DFT results

According to HSEsol, tetragonal NiFe$_{2}$W (No. 119) has a net magnetization of 0.98 μB/atom.
According to PET-OMat-S (machine-learned potential), the Cu$_{Al}$ defect (site 2 of 2) in rhombohedral Al$_{4}$C$_{3}$ (1-in-16 replacement) has a substitution energy E$_{sub}$ of 2.79 eV.
According to DFT (PBEsol), the Vac$_{Al}^{0}$ defect (site 3 of 3) in tetragonal Al$_{5}$N$_{4}$P (No. 119) (pure-element reservoirs, 50-atom supercell) has a formation energy of 5.27 eV.
According to vdW-DF, orthorhombic AuF$_{2}$ (No. 64) has a density of states within about 0.4 eV of the Fermi energy of 0.502 states/eV per atom.